Simulation summary

| formula | system | method | In–O(leaving group) Wiberg bond index | IAO partial charge of the central In [e] | IAO partial charge of the leaving oxygen atom [e] |
|---|---|---|---|---|---|
| intermediate species in In–O bond rupture via H3PO4 attack on InCl2(H2O)-OIn(OH)2(H2O) (a molecular model of In2O3) in aqueous medium | 3 further explicit waters, etchant at 1 mol/L, a path on which the metal first binds the new group; at this point: with the bond whole and a new group other than water on the metal | ωB97M-V/SMD//B3LYP-D4 | 0.34 | 1.31 | -0.90 |
| second intermediate formed when H2O2, without breaking its O-O bond, cleaves the In-O bond of InCl2(H2O)-OIn(OH)2(H2O) (cluster model of In2O3) in water | 3 further explicit waters, etchant at 1 mol/L, a path on which the metal first binds the new group; at this point: with the bond whole and a new group other than water on the metal | ωB97M-V/SMD//B3LYP-D4 | 0.36 | 1.30 | -0.91 |